Simulation summary

1. monoclinic ZrO2 (#14), Ru_{Zr} defect, charge 0, spin 1, about C1 symmetry, nucleus: Zr with 7 O at 2.06 to 2.30 Å, 3.34 Å from the atom with the most spin: r²SCAN on HSE06 geometries (remark: not checked against measurements) ⁹¹Zr nuclear quadrupole coupling constant (NQCC) -26.1 MHz
2. pristine (0001) facet of β-phase Si3N4, surface Si atom (bonded to 3 N, and to O of the adsorbate; 0.3 Å below the adsorbate-free surface's top heavy atom) beside intact adsorbed Ti(OiPr)4, surface coverage 0.67 nm⁻²: r²SCAN on r²SCAN+rVV10 geometries (remark: the surface is metastable, as it has a lower form) Si Bader charge (ground state) 3.09 e, Bader charge on core-ionised Si, counting the hole's positive charge 3.08 e
3. zircon-type HfSiO4, N_{O}-P_{Si}, lowest-energy configuration for each charge state: DD-r²SCAN (remark: the supercell may bias an open shell's anisotropy; not checked against measurements) lowest principal elastic dipole moment at charge +1 and E_F = E_v (positive sign: defect expands the lattice) -2.4 eV, second-largest principal value of the elastic dipole tensor P_ij at q = +1 with the Fermi level at the valence band edge (positive sign for expansion) -0.2 eV, largest principal value of the elastic dipole tensor in charge state +1 with the Fermi level at the VBM (positive for lattice expansion) 3.6 eV
4. a-HfO2 with OH coverage of 6.7 nm⁻², C atom (bonded to 3 H and B; one of 3 alike) of intact adsorbed BMe3, surface coverage 0.84 nm⁻²: r²SCAN on r²SCAN+rVV10 geometries (remark: one small patch, and a learned potential made the glass) C Bader charge (ground state) -0.50 e, Bader charge on core-ionised C, counting the hole's positive charge -1.27 e, adsorbate Bader electron gain in the core-hole state (overstates charge transfer) 0.09, CLS_max − CLS_min for C 1s over like atoms (initial state) 0.18 eV
5. bare (101) surface of anatase TiO2, surface O atom (bonded to 2 Ti, and to Ga of the adsorbate; level with the adsorbate-free surface's top heavy atom) beside intact adsorbed GaEt3, surface coverage 0.86 nm⁻²: r²SCAN ΔSCF on r²SCAN+rVV10 geometries (remark: its lab check passed, but had no case like this) binding energy E_b of the oxygen 1s level with respect to the vacuum level of the surface without adsorbates (calibrated to one measured line) 535.71 eV, oxygen 1s core-electron binding energy shift (ΔCEBE) from the same level in the substrate 0.13 eV, O 1s CLS in the initial-state approximation, relative to the substrate peak 0.02 eV, final-state relaxation term in BE(O 1s) − BE(substrate O 1s) 0.11 eV
6. amorphous indium gallium zinc oxide with an atomic ratio of In:Ga:Zn = 2:1:3, In atom (bonded to 6 O at 2.08 to 2.33 Å), quenched sample no. 5, free of defects: r²SCAN with semicore states (remark: such values missed their lab check, which had only other elements; a learned potential made the glass) ¹¹⁵In quadrupole coupling C_Q (eQV_zz/h) 129 MHz
7. the reaction MoCl5* → MoCl4* + Cl* on Mo(110) precovered with 14.3 Al per nm², 1.12 nm² cell: rev-vdW-DF2 (remark: this method missed its lab check on clean surfaces' barriers) apparent activation energy relative to the gas-phase reactant -4.21 eV
8. reaction Ir(EtCp)(CO)2* → Ir(EtCp)(CO)* + CO* on Ir(111) precovered with 5.6 CO per nm², surface cell area 1.61 nm²: harmonic transition-state theory on RPBE//rev-vdW-DF2 (remark: may be too fast, as any rise to the separated fragments isn't counted; the reactant is unbound in this method, so this means little) log10 of the forward rate constant in s⁻¹ at 200 °C 7.7, log10 of the forward rate constant in s⁻¹ at 300 °C 8.5, log10 of the forward rate constant in s⁻¹ at 400 °C 9.1
9. amorphous HfO2 on amorphous Al2O3, Al atom (bonded to 5 O at 1.81 to 2.00 Å; 2.7 Å from the defect's centre; 0.2 Å into the amorphous Al2O3 from the interface) at an O vacancy (charge +2; 0.5 Å into the amorphous HfO2 from the interface) in a stack: hybrid DFT (HSE06) (remark: one small model of the interface; includes a wider rearrangement of the stack; atoms move off their sites) q_Al (IAO, ground state) 1.29 e
10. a single Mo adatom on monolayer MoSe2, unreacted with the surface: DFT (PBEsol) (remark: the same calculation in r2SCAN+rVV10 missed its lab check) binding energy relative to the free atom (positive = bound) 1.45 eV
11. amorphous InGaZnO4 with a low mass density of 4.75 g cm⁻³, O atom (of those within 4 Å) whose 1s level changes most at an O vacancy (charge 0): LAK with a full core hole on r²SCAN geometries (remark: such values missed their lab check; a learned potential made the glass; some sites aren't minima in HSE06; some sites include a lasting rearrangement of the glass) O K-edge XAS onset shift vs. the same atom without the defect (mean of the 5 sites with 2 In and 1 Ga nearest neighbors) -0.31 eV, O K-edge XAS onset shift vs. the same atom without the defect (mean of the 5 sites with 2 In and 1 Zn nearest neighbors) -0.39 eV, mean O K-edge threshold shift with respect to the defect-free structure at the same site, 6 sites bonded to 1 In, 1 Ga and 1 Zn -0.56 eV, shift of the intensity-weighted mean energy of the oxygen K-edge absorption from the same atom's defect-free value, averaged across 32 sites -0.02 eV, minimum signed shift among 32 sites of the O K-edge NEXAFS centroid from that of the same atom in the defect-free cell -0.37 eV, O K-edge absorption centroid shift relative to the same atom without the defect, maximum over 32 sites 0.39 eV
12. zinc blende CdTe, Zn_{Cd} defect, chemical potentials referenced to the elemental phases: rev-vdW-DF2 with HSE06 band edges (remark: not checked against measurements) defect formation energy E^f for a mid-gap Fermi level -0.08 eV, ground-state defect charge for E_F − E_V = E_g/2 0.00 e
13. amorphous indium gallium zinc oxide with an atomic ratio of In:Ga:Zn = 4:1:1, H atom (neighbours In at 1.78 Å (which has 4 O), In at 1.93 Å (4 O); nearest O at 2.32 and 2.37 Å; H at 2.16 Å) at an O vacancy holding two H (charge 0; as two H on metals; the missing O was bonded to 3 In; nearest metals In at 2.1 Å, In at 2.2 Å, In at 2.2 Å, In at 3.0 Å and In at 3.4 Å): LAK on r²SCAN geometries (remark: such values missed their lab check, which had only other elements; a learned potential made the glass) nuclear quadrupole coupling constant C_Q of ²H 0.080 MHz, asymmetry parameter of the nuclear quadrupole interaction 0.12
14. clean InAs(110) slab, band of the In-O stretch of O bonded to In and Mo (mixed with the skeletal bend at Mo bonded to As, Cl and two O; skeletal bend at In bonded to three As and O; one mode per cell) at the reacting site after the step MoO2Cl2 → MoO2Cl* + Cl*, cell area 1.6 nm²: rev-vdW-DF2 (remark: not checked against measurements; the product may have lower forms) integrated IR absorption intensity per cell, polarised along the surface normal 1.1 km/mol
15. amorphous Ga-Zn-O with Ga:Zn = 2:1, H atom (neighbours Ga at 1.57 Å (which has 3 O); nearest O at 2.73 and 2.74 Å) at interstitial H (charge -1; as H on metal; nearest metals Ga at 1.6 Å, Ga at 2.7 Å, Zn at 2.8 Å, Zn at 3.0 Å and Ga at 3.0 Å): DFT (r2SCAN) (remark: such values missed their lab check, which had only other elements; a learned potential made the glass; usually not the lowest form at this charge; includes a lasting rearrangement of the glass) nuclear quadrupole coupling constant C_Q of ²H 0.070 MHz, asymmetry parameter of the nuclear quadrupole interaction 0.07
16. single Ca atom on freestanding 1T-SnS2 monolayer with two S vacancies at nearest sites on opposite faces: RPBE on r²SCAN+rVV10 geometries (remark: the same calculation in r2SCAN+rVV10 missed its lab check) E_ads at the most favorable site, referenced to the isolated atom, positive for binding 3.97 eV, lowest-energy-site energy with respect to an adatom on the pristine monolayer -0.68 eV
17. β-phase ZrF4(-111), ligand transfer F* + SOCl2 → Cl* + SOFCl, which hands Cl to a top Zr atom (originally bonded to 6 F), 1.80 nm² surface cell: transition-state theory on rev-vdW-DF2//r²SCAN+rVV10 (remark: r2SCAN+rVV10 missed its lab check on barriers; the barrier may be largely the molecule's release from another site) log10 of the reaction rate per free site (s⁻¹) from the gas at 1 Torr and 150 °C -10.5, log10 of the reaction rate per free site (s⁻¹) from the gas at 1 Torr and 250 °C -8.5, log10 of the reaction rate per free site (s⁻¹) from the gas at 1 Torr and 350 °C -7.1, log10 of the rate constant (s⁻¹) from the adsorbed state at 150 °C -3.5, log10 of the rate constant (s⁻¹) from the adsorbed state at 250 °C -0.5, log10 of the rate constant (s⁻¹) from the adsorbed state at 350 °C 1.5
18. NbSi2 (#180), Ti in solid solution, rich limits from the elemental reference phases or the onset of spontaneous vacancy formation, neglecting secondary compound phases: PBEsol on r²SCAN geometries (remark: the same calculation in r2SCAN missed its lab check; this route is in doubt) equilibrium activation energy Q for diffusion via Nb vacancies in the Nb-rich limit, measured from its lowest-energy site 8.60 eV, activation energy for Nb-vacancy-mediated diffusion at equilibrium under Si-rich conditions, referenced to the most stable site 6.62 eV
19. wurtzite ZnO co-doped with Na (8.33% of cation sites) and Sc (8.33% of cation sites), zero stress, one Zn40Na4Sc4O48 special quasirandom structure (SQS), single-domain: DFT (LDA) (remark: not checked against measurements) elastic stiffness C11 198 GPa, elastic stiffness C12 127 GPa, elastic stiffness C13 111 GPa, elastic stiffness C33 178 GPa, elastic stiffness C44 36 GPa
20. α-Al2O3(1-102) (hydroxylated, terminal OH: 4.1 nm⁻², bridging OH: 4.1 nm⁻²), band of the O-H stretch of hydrogen-bonded OH bonded to three Al (the 3rd highest in wavenumber of 3 such; one mode per cell) at the reacting site after the step O-H* + SiMe3(NMe2) → O-SiMe3* + HNMe2, cell area 1.2 nm²: DFT (PBEsol) (remark: the product may have lower forms) mean bond length ⟨r⟩ of the stretching bonds 1.059 Å
21. Al(111) (clean), band of the Al-F stretch of F bonded to Al and Mo (mixed with the Mo-F stretch of F bonded to Mo; the higher in wavenumber of 2 such; one mode per cell) at the reacting site after the step MoF6 → MoF5* + F*, cell area 1.1 nm²: rev-vdW-DF2 (remark: the product may have lower forms) mean bond length ⟨r⟩ of the stretching bonds 1.774 Å
22. Si0.5Ge0.5(100) with all dimers as OH–Si–Ge–H, alternating in orientation along the row, Si atom (in H2ISi; bonded to 2 H and I, and to Ge of the surface) of reacted SiH2I2 (split into H2ISi (on Ge) and I (on Si)), surface coverage 0.82 nm⁻²: r²SCAN+rVV10 (remark: one random arrangement of the alloy; other products may be lower) shortest Si–H bond length 1.47 Å, distance from Si to its farthest bonded H neighbor 1.49 Å, bonded Si–I distance 2.48 Å, bond length between adsorbate Si and surface Ge 2.38 Å, z coordinate relative to the highest non-hydrogen atom of the slab without adsorbate 0.8 Å
23. Ru (#194), Ta randomly substituted for Ru, c = 6.2/100 per lattice site, no phonons, direction-averaged: PBEsol + Kubo-Greenwood electrical resistivity in the T → 0 limit 18.3 micro-ohm cm, ratio of residual resistivity ρ_0 to defect content 2.9 μΩ cm per % of sites
24. GaAl3P4 (P-43m), Re on Ga's site, an ordered alloy, in the growth that favours it most, with chemical potentials relative to the elements of -0.13 eV for Re and -0.39 eV for Ga: r²SCAN with HSE06 band edges (remark: not checked against measurements) defect formation energy E^f for a mid-gap Fermi level 2.83 eV